Calculated properties

H-capped Si(111) (one H per first-layer Si) functionalized with 5.2 Cl per nm² by displacement of H, recoil ejection of SiCl from the surface, recoil: 8.998 eV to whole SiCl, direction: outward normal, Si-Si bonds to surface: 3, depth of group's Si below highest atom: 2.07 Å, cell: 1.15 nm², temperature: 0 K, one trajectory by r2SCAN molecular dynamics -> potential energy gain after 9.94 fs 0.86 eV, potential energy gain after 20.82 fs 2.65 eV, potential energy gain after 35.24 fs 4.70 eV, potential energy gain after 50.64 fs 5.97 eV, potential energy gain after 72.64 fs 6.80 eV, potential energy gain after 99.04 fs 7.48 eV
bare Mo(110), surface Mo atom (bonded to H and 10 Mo, and to C and Al of the adsorbate; 0.2 Å above the adsorbate-free surface's top heavy atom) beside intact adsorbed AlMe2(OiPr), coverage 0.89 per nm² by r2SCAN ΔSCF on r2SCAN+rVV10 geometries (remark: its lab check passed, but had no case like this; at best metastable, as a reacted form is lower) -> binding energy of the Mo 3d5/2 photoemission line (zero at the Fermi level, calibrated using one measured line) 227.93 eV, Mo 3d5/2 core-level shift with respect to the substrate line 0.04 eV, Mo 3d5/2 core-level shift excluding final-state screening, relative to the same line of the substrate 0.17 eV, final-state component of the Mo 3d5/2 CLS (referenced to the substrate line) -0.13 eV
a-InGaZnO4 model prepared by cooling at 3 K/ps, Zn atom (neighbours O at 2.02, 2.05, 2.06, 2.07 and 2.10 Å; nearest metal Zn at 2.78 Å), pristine structure from quench run 3 by r2SCAN ΔSCF (remark: not checked against measurements; a learned potential made the glass) -> Zn 2p core-level shift (CLS) from the mean Zn binding energy in the pristine film -0.18 eV
additional F atom in a-Ta2N, in one cell, at the highest saddle of the easiest endless path, with nearby atoms Ta 2.03, Ta 2.08, Ta 2.27, N 2.31 Å away by DFT-r2SCAN (remark: a learned potential made the glass) -> partial charge on fluorine from Bader analysis -0.84 e, approximate partial atomic volume of fluorine 10.1 Å³, largest displacement of any host atom (here Ta) 0.42 angstrom